Calculated properties

We ran r²SCAN+SOC on W on the Nb site in β-W-type Nb₃In (1/24 substitution) and found that its DOS within ~0.4 eV of EF is 1.220 states/eV per atom. When Ga on the Si site in La₂RhSi₃ (P6/mmm, No. 191) (1/12 substitution) is calculated with r²SCAN+SOC (remark: doubtful: it includes the strain energy of another functional's geometry), the substitution energy E_sub is 0.44 eV. We ran mBEEF on Au substituting for Ag in MgLaAg2 (P63/mmc) (1 in 16) (remark: doubtful: it includes the strain energy of another functional's geometry) and found that its substitution energy E_sub is -1.12 eV. We ran HSEsol on the Nb₄InC₂P(112̄0) surface (P6̄m2, No. 187) (slab thickness = 8.0 Å) (remark: doubtful: it includes the strain energy of another functional's geometry) and found that its surface energy is 2.77 J m-2. We ran MACE-MPA-0 (machine-learned potential) on Mn substituting for Pt in Y3Pt2AuZn3 (P31m) (1 in 6) and found that its substitution energy E_sub is 3.06 eV. We ran HSE on Ge substituting for Si (site 2 of 3) in Ca2Pt3PdSi4 (C222) (1 in 12) and found that its DOS within ~0.4 eV of EF is 0.354 states/eV per atom. When MnCoO₄ (Imma, No. 74) is calculated with HSE, the magnetic moment is 0.67 μB/atom. When TaNb₃Pt₄Si₄ (Pm, No. 6) is calculated with OFR2, the DOS within ~0.4 eV of EF is 0.548 states/eV per atom. We ran r²SCAN on Cs₂NaTiF₆ (Fm3̄m, No. 225) (remark: doubtful: the run may have ended in a false, metastable or unconverged electronic or spin state) and found that its DOS within ~0.2 eV of EF is 0.826 states/eV per atom and its DOS spin polarization near EF is 100 %. We ran HSE on the NbMo₄Cr(101) surface (P4/mmm, No. 123) (slab thickness = 11.8 Å) and found that its calculated E_gap is 0.00 eV. When the (11-20) surface of Sc2CS (P63/mmc) (8.5 Å film) is calculated with N12, the ionization energy is 3.82 eV. When HfNb₃Mo₂N₆ (P3m1, No. 156) is calculated with r²SCAN, the DOS within ~0.4 eV of EF is 0.392 states/eV per atom. We ran r²SCAN on Ga₁₃C₂ (R3̄m, No. 166) and found that its B0 is 76 GPa. When a neutral vacancy on the N sublattice (site 14 of 16) in ordered Si₁.₂₅Ge₁.₇₅N₄ (P1, No. 1) (periodic cell with 28 atoms) is calculated with LDA (remark: doubtful), the net spin magnetization integrated over the cell is 0.498 μB and the max. atomic spin moment ms is 0.198 μB. When the Ba₂O(100) surface (P4/nmm, No. 129) (slab thickness = 7.6 Å) is calculated with HSE, the calculated E_gap is 0.00 eV. We ran r²SCAN+SOC on Rh on the Nb site in Nb₃Se₄ (P6₃/m, No. 176) (1/12 substitution) and found that its DOS within ~0.4 eV of EF is 0.403 states/eV per atom.